r2SCAN run on hexagonal Hf2ScN in P6_3/mmc, [11-20] axis strained by +2.4%, remaining dimensions unchanged finished: frequency of the lowest Γ-point optical mode (negative values denote imaginary frequencies) = 39.38 cm⁻¹